Calculated properties

[r2SCAN+U] AcZnPuO6 (P312, no. 149): modulus of the Pu atomic spin moment with SO coupling = 1.16 Bohr magnetons, total ms (with SOC) = 0.97 μB per formula unit
[r2SCAN meta-GGA] TaCoRhPd (Pmmm): modulus of the Co atomic spin moment with SO coupling = 1.53 Bohr magnetons
[r2SCAN+U] TlCeMgCl6 (P-31c): modulus of the Ce atomic spin moment with SO coupling = 0.98 Bohr magnetons, total ms (with SOC) = 0.99 μB per formula unit
[r2SCAN+U] Rb2UBr4F2 (C2/m): modulus of the U atomic spin moment with SO coupling = 1.50 Bohr magnetons, total ms (with SOC) = 1.90 μB per formula unit
[r2SCAN meta-GGA] Fr2NaCdF6 (Fm-3m, no. 225): modulus of the Cd atomic spin moment with SO coupling = 0.19 Bohr magnetons, total ms (with SOC) = 0.99 μB per formula unit
[r2SCAN meta-GGA] TiCoIrIn (F-43m, no. 216): modulus of the Co atomic spin moment with SO coupling = 1.59 Bohr magnetons
[r2SCAN meta-GGA] Ca2PtInO6 (P2_1/c, no. 14): modulus of the Pt atomic spin moment with SO coupling = 0.00 Bohr magnetons, total ms (with SOC) = 0.00 μB per formula unit
[r2SCAN+U] MgNiPuO6 (C2/c, no. 15): modulus of the Ni atomic spin moment with SO coupling = 0.98 Bohr magnetons, modulus of the Pu atomic spin moment with SO coupling = 1.02 Bohr magnetons, total ms (with SOC) = 0.05 μB per formula unit
[r2SCAN meta-GGA] WFe14Al (P4/mmm, no. 123): modulus of the W atomic spin moment with SO coupling = 0.72 Bohr magnetons, total ms (with SOC) = 33.89 μB per formula unit
[r2SCAN+U] CrSnO(BO3) (Pnma, no. 62): modulus of the Cr atomic spin moment with SO coupling = 2.39 Bohr magnetons
[r2SCAN+U] NaBiMoReO8 (I-4, no. 82): modulus of the Re atomic spin moment with SO coupling = 0.25 Bohr magnetons
[r2SCAN+rVV10] CsPa2Cl8 (P-1, no. 2): modulus of the Pa atomic spin moment with SO coupling = 1.18 Bohr magnetons, total ms (with SOC) = 2.83 μB per formula unit
[r2SCAN meta-GGA] Rb4PaO5 (I4): modulus of the O atomic spin moment with SO coupling = 0.16 Bohr magnetons, total ms (with SOC) = 1.00 μB per formula unit
[r2SCAN+U] Ca2NiPoO6 (P21/c): modulus of the Ni atomic spin moment with SO coupling = 1.67 Bohr magnetons
[r2SCAN+rVV10] KPu2Br5 (Immm): modulus of the Pu atomic spin moment with SO coupling = 5.14 Bohr magnetons
[r2SCAN meta-GGA] CuCmOTe (P4/nmm, no. 129): magnitude of the Cm spin magnetic moment with spin-orbit coupling = 6.18 Bohr magnetons